Computed values

crystal	case	theory	remark	segregation energy from a substitutional site in bulk CuAl2 (negative if bound) [eV]
chlorine substituted for aluminum at the (101)[010] symmetrical tilt grain boundary in theta-CuAl2	substituting for Al 2.4 Å from the boundary plane, one solute atom per 0.92 nm²	r²SCAN	not checked against measurements; a lower structure of the clean boundary exists; the solute relaxes over 1 Å off that site	-0.38